formula, method, remark, result
MgI2 on ZrNCl, r2SCAN+rVV10 with HSE06 band edges, -, conduction band discontinuity ΔEc (positive if higher in MgI2) 2.06 eV
W0.75Mo0.25Se2/HfSSe bilayer, r2SCAN+rVV10 with HSE06 band edges, -, conduction band discontinuity ΔEc (positive if higher in W0.75Mo0.25Se2) 1.14 eV
MgI2/GaS bilayer, r2SCAN+rVV10 with HSE06 band edges, -, conduction band discontinuity ΔEc (positive if higher in MgI2) 1.02 eV
HgI2/PdSe2 bilayer, r2SCAN+rVV10 with HSE06 band edges, -, conduction band discontinuity ΔEc (positive if higher in HgI2) -0.191 eV
Bi2Te3/PtSTe bilayer, r2SCAN+rVV10 with HSE06 band edges, "unreliable, as it has next to no gap", conduction band discontinuity ΔEc (positive if higher in Bi2Te3) -1.18 eV
BN/MoSeTe bilayer, r2SCAN+rVV10 with HSE06 band edges, -, conduction band discontinuity ΔEc (positive if higher in BN) 2.27 eV
BN on ZrSeS, r2SCAN+rVV10 with HSE06 band edges, -, conduction band discontinuity ΔEc (positive if higher in BN) 3.83 eV
Ca(OH)2/PdS2 bilayer, r2SCAN+rVV10 with HSE06 band edges, -, conduction band discontinuity ΔEc (positive if higher in Ca(OH)2) 2.93 eV